Simulation summary

| Compound | System | Theory | Remark | Result |
|---|---|---|---|---|
| CH3CHOH adsorbed on Ir(111) precovered with hexafluoroacetylacetonate at 1.9 per nm² | 1.61 nm² cell, hfac: hexafluoroacetylacetonate | rev-vdW-DF2 | - | net charge of the adsorbed species by Bader analysis 0.07 e; work-function difference between the surface with and without the adsorbate -0.28 eV; wavenumber of the stiffest harmonic adsorbate mode 3084 cm^-1 |
| SiBr2CH3 adsorbed on Mo/Si-terminated tetragonal MoSi2(110) | - | rev-vdW-DF2 | - | net charge of the adsorbed species by Bader analysis -0.52 e; work function change upon adsorption at one adsorbate per 1.25 nm² -0.01 eV; wavenumber of the stiffest harmonic adsorbate mode 3037 cm^-1 |
| CH3C(CH3)CH3 adsorbed on Al/Ru-terminated RuAl(110) | - | rev-vdW-DF2 | some starts fell apart, so it may be short-lived | net charge of the adsorbed species by Bader analysis -0.18 e; work function change upon adsorption at one adsorbate per 1.01 nm² -0.84 eV; wavenumber of the stiffest harmonic adsorbate mode 3033 cm^-1 |
| atom of chlorine bound to the silicon-terminated (111) face of NiSi2 already covered with 7.8 CO units per square nanometer | A = 1.15 nm² | rev-vdW-DF2 | the layer rearranges into a lower form than its reference; an adsorbed state may be short-lived; the layer has a lower arrangement that the search missed; the layer is metastable | net charge of the adsorbed species by Bader analysis -0.72 e; work-function difference between the surface with and without the adsorbate 0.03 eV; wavenumber of the stiffest harmonic adsorbate mode 296 cm^-1 |
| CH3O on Ru(10-15) precovered with 1.8 ethylbenzene molecules per nm² | 1.69 nm² cell, PhEt: ethylbenzene | rev-vdW-DF2 | - | net charge of the adsorbed species by Bader analysis -0.52 e; work-function difference between the surface with and without the adsorbate -0.10 eV; wavenumber of the stiffest harmonic adsorbate mode 2956 cm^-1 |
| C2H5 adsorbed on I-precovered Rh(111) with 5.0 I atoms per nm² | A = 1.01 nm² | rev-vdW-DF2 | - | net charge of the adsorbed species by Bader analysis -0.15 e; work-function difference between the surface with and without the adsorbate -0.04 eV; wavenumber of the stiffest harmonic adsorbate mode 3029 cm^-1 |
| adsorbed H atom on Al/Ir-terminated IrAl(110) in the presence of preadsorbed Ir (15.6 atoms nm⁻²) | A = 1.02 nm² | rev-vdW-DF2 | - | net charge of the adsorbed species by Bader analysis -0.12 e; work-function difference between the surface with and without the adsorbate -0.03 eV; wavenumber of the stiffest harmonic adsorbate mode 1422 cm^-1 |
| Si2H6 adsorbed on N(CH3)2-precovered Mo(321) with 3.6 N(CH3)2 per nm² | A = 1.11 nm² | rev-vdW-DF2 | an adsorbed state may be short-lived; only a state on top of the layer, and a chemisorbed one may have been missed; it may split as it lands | net charge of the adsorbed species by Bader analysis 0.00 e; work-function difference between the surface with and without the adsorbate 0.08 eV; wavenumber of the stiffest harmonic adsorbate mode 2163 cm^-1 |
| NiCp2 adsorbed on bare TiN(100) | undissociated, 0.86 molecules/nm² | r2SCAN+rVV10 | partly dissociated, with a bond stretched by over 18%; at best metastable, as a reacted form is lower in r2SCAN+rVV10 | net charge of the adsorbed species by Bader partitioning -0.94 e; ΔΦ_ads 0.73 eV; modulus of the adsorbate's Hirshfeld-projected spin magnetic moment 0.00 Bohr magnetons |
| SiH3CH3 adsorbed on Cl-precovered (9.9 nm⁻²) Si-terminated CoSi2(111) | A = 1.12 nm² | rev-vdW-DF2 | the surface itself rearranges; the layer has a lower arrangement that the search missed; may include a further rebuilding of the surface | net charge of the adsorbed species by Bader analysis 0.01 e; work-function difference between the surface with and without the adsorbate 0.04 eV; wavenumber of the stiffest harmonic adsorbate mode 3032 cm^-1 |
| atomic Cl adsorbed on Ru/Si-terminated CsCl-type RuSi(110) precovered with 16.5 Ru per nm² | A = 0.97 nm² | rev-vdW-DF2 | the surface itself rearranges; the program warned about an electronic state | net charge of the adsorbed species by Bader analysis -0.38 e; work-function difference between the surface with and without the adsorbate -0.09 eV; wavenumber of the stiffest harmonic adsorbate mode 292 cm^-1 |
| HCOOH on Ge(100)(2×1) with a single OH and a single H on each dimer, the OH groups aligned on one side of the row | undissociated, 0.78 molecules/nm² | r2SCAN+rVV10 | - | net charge of the adsorbed species by Bader partitioning -0.05 e; E_vac(after adsorption) − E_vac(before adsorption) -0.07 eV |
| SiH3SiHSiH3 on Ni/Si-terminated NiSi(111) in the presence of preadsorbed CH2CHCH2 (1.7 × 10¹⁴ cm⁻²) | A = 1.16 nm² | rev-vdW-DF2 | - | net charge of the adsorbed species by Bader analysis -0.08 e; work-function difference between the surface with and without the adsorbate 0.20 eV; wavenumber of the stiffest harmonic adsorbate mode 2142 cm^-1 |
| H2 on Si-terminated tetragonal WSi2(112) with 12.1 preadsorbed O atoms per nm² | A = 1.24 nm² | rev-vdW-DF2 | the surface itself rearranges; may include a further rebuilding of the surface | net charge of the adsorbed species by Bader analysis 0.00 e; work-function difference between the surface with and without the adsorbate -0.03 eV; wavenumber of the stiffest harmonic adsorbate mode 4257 cm^-1 |
| iPrOH adsorbed on bare wurtzite ZnO(10-10) | undissociated, 0.75 molecules/nm² | r2SCAN+rVV10 | - | net charge of the adsorbed species by Bader partitioning 0.04 e; E_vac(after adsorption) − E_vac(before adsorption) -0.58 eV |
| atomic H adsorbed on Si-terminated MnP-type RhSi(011) (axes b < a < c) precovered with 17.7 F per nm² | 1.58 nm² cell | rev-vdW-DF2 | the surface itself rearranges; the layer rearranges into a lower form than its reference; an adsorbed state may be short-lived; the layer has a lower arrangement that the search missed; may include a further rebuilding of the surface | net charge of the adsorbed species by Bader analysis 0.01 e; work-function difference between the surface with and without the adsorbate -0.01 eV; wavenumber of the stiffest harmonic adsorbate mode 2012 cm^-1 |
| CH3NH adsorbed on the (10-11) facet of Ni2Al3 with Al as the terminating layer | - | rev-vdW-DF2 | - | net charge of the adsorbed species by Bader analysis -0.88 e; work function change upon adsorption at one adsorbate per 1.21 nm² -0.32 eV; wavenumber of the stiffest harmonic adsorbate mode 3304 cm^-1 |
| atomic I adsorbed on Si-terminated C54-TiSi2(111) precovered with 10.3 CH3 per nm² | A = 1.36 nm² | rev-vdW-DF2 | the surface itself rearranges; the layer rearranges into a higher form than its reference, and a lower one may exist; the layer has a lower arrangement that the search missed; may include a further rebuilding of the surface | net charge of the adsorbed species by Bader analysis -0.47 e; work-function difference between the surface with and without the adsorbate 0.55 eV; wavenumber of the stiffest harmonic adsorbate mode 79 cm^-1 |
| RuCp2 adsorbed on fluorinated α-Al2O3(1-102), with 8.2 terminal F and 8.2 bridging F per nm² | coverage 0.82 per nm², intact | r2SCAN+rVV10 | the clean slab may have lower forms; the surface is metastable, as it has a lower form; a bond of the surface opens | net charge of the adsorbed species by Bader partitioning 0.27 e; E_vac(after adsorption) − E_vac(before adsorption) -3.06 eV |
| MoO2Cl2 adsorbed on hydroxylated monoclinic ZrO2(-111), with 2.3 terminal OH, 2.3 bridging OH and 2.3 H2O per nm² | coverage 0.75 per nm², intact | r2SCAN+rVV10 | a bond of the surface opens | net charge of the adsorbed species by Bader partitioning -0.29 e; E_vac(after adsorption) − E_vac(before adsorption) 0.57 eV |
| TiCpCl3 adsorbed on Al-terminated γ-TiAl(110) precovered with 17.5 Al per nm² | A = 1.37 nm² | rev-vdW-DF2 | an adsorbed state may be short-lived | net charge of the adsorbed species by Bader analysis -1.37 e; work-function difference between the surface with and without the adsorbate -0.36 eV; wavenumber of the stiffest harmonic adsorbate mode 3160 cm^-1 |
| CH3O adsorbed on Si-terminated NbSi2(10-12) precovered with 15.6 Si per nm² | 1.53 nm² cell | rev-vdW-DF2 | the surface itself rearranges; the layer rearranges into a lower form than its reference; an adsorbed state may be short-lived; the layer has a lower arrangement that the search missed; the layer is metastable | net charge of the adsorbed species by Bader analysis -0.80 e; work-function difference between the surface with and without the adsorbate -0.28 eV; wavenumber of the stiffest harmonic adsorbate mode 3024 cm^-1 |
| AlI3 on Al/Rh-terminated RhAl(110) in the presence of preadsorbed chlorine (5.9 × 10¹⁴ atoms/cm²) | A = 1.01 nm² | rev-vdW-DF2 | an adsorbate has partly split; a ligand has nearly left the adsorbed molecule | net charge of the adsorbed species by Bader analysis 0.81 e; work-function difference between the surface with and without the adsorbate 0.03 eV; wavenumber of the stiffest harmonic adsorbate mode 360 cm^-1 |
| CHCHC on nickel-terminated δ-Ni2Si(100) (axes b < a < c) with a pre-existing silicon coverage of 15.3 atoms per nm² | A = 1.05 nm² | rev-vdW-DF2 | - | net charge of the adsorbed species by Bader analysis -2.50 e; work-function difference between the surface with and without the adsorbate -0.30 eV; wavenumber of the stiffest harmonic adsorbate mode 2992 cm^-1 |